First-principles data

orthorhombic Al₈Ni₂Rh₄PtIr (space group Imm2) (-1.5% uniaxial deformation along [001]) was studied in BEEF-vdW, where its calculated bandgap energy equals 0.0 eV. rhombohedral InGe₃O₆H₃ (space group R3m) was studied in vdW-DF-cx (remark: doubtful: it includes the strain energy of another functional's geometry), where its enthalpy of formation equals -1.0 eV/atom. Within LAK, AgRuNi2C (space group P4/mmm) (remark: doubtful: it includes the strain energy of another functional's geometry) is found to have an enthalpy of formation of 0.3 eV/atom. monoclinic PbCuS₃ (space group P2₁/m) was studied in vdW-DF-C09, where its calculated bandgap energy equals 0.0 eV. trigonal Al₂Cd₂Te₄Se (space group P3̄m1) was studied in MS-PBEl, where its calculated bandgap energy equals 0.4 eV. Within PET-MAD-S 1.6+D3(BJ) (machine-learned potential), monoclinic C₃H₅N₃O₄ (space group Cc) (1.5 GPa) is found to have a lowest Γ-point phonon frequency excluding acoustic modes (imaginary reported as negative) of 67.77 cm-1. Within PBEsol, monoclinic Ni₅Pd₄PtFe₂ (space group Pm) (+1.5% biaxial strain parallel to (001)) is found to have a first-shell Pd bond distance (max.) of 2.774 angstrom and a relative change in the (001) interplanar spacing of -1.332 %. hexagonal In₅PdY₃ (space group P6̄2m) was studied in PBEsol, where its C33 equals 122.5 GPa, its C44 equals 64.75 GPa, its polycrystalline Poisson's ratio ν (Hill average) equals 0.246, its vL (polycrystal) equals 4.374 km/s, its polycrystalline transverse sound velocity equals 2.540 km/s and its Debye temperature ΘD from the average sound velocity equals 293.9 K. LaYSbAs (space group R3m) was studied in PBEsol, where its Debye temperature ΘD from the average sound velocity equals 270.4 K. rhombohedral CdRb₄As₂ (space group R3̄m) was studied in PET-OMAD-S+D3(BJ) (machine-learned potential), where its mean atomic volume equals 39 Å^3/atom. Within MACE-MPA-0 (machine-learned potential), trigonal Hg₇CdS₆Se₂ (space group P3m1) is found to have a C44 of 11.96 GPa, a polycrystalline Poisson's ratio ν (Hill average) of 0.360, a vL (polycrystal) of 3.049 km/s, a polycrystalline transverse sound velocity of 1.425 km/s and a Debye temperature ΘD from the average sound velocity of 157.4 K. Within r²SCAN, hexagonal PdSrAs (space group P6̄m2) is found to have an enthalpy of formation of -1.1 eV/atom. Within WC, tetragonal Ga₂AgMn (space group P4/mmm) is found to have an atomic orbital magnetic moment (most magnetic element) of 0.026 μ_B. Within PET-OMat-S (machine-learned potential), cubic W₃Fe (space group Fm3̄m) is found to have an enthalpy of formation of 0.2 eV/atom. trigonal TiLi₂I₆ (space group P3̄1m) was studied in PET-OMAD-S+D3(BJ) (machine-learned potential), where its lowest Γ-point phonon frequency excluding acoustic modes (imaginary reported as negative) equals 41.02 cm-1. Within optB86b-vdW, monoclinic Fe₅Si (space group C2/m) (nonmagnetic calculation) is found to have an average DOS within approximately ±0.2 eV of the Fermi level of 1.603 states/eV per atom.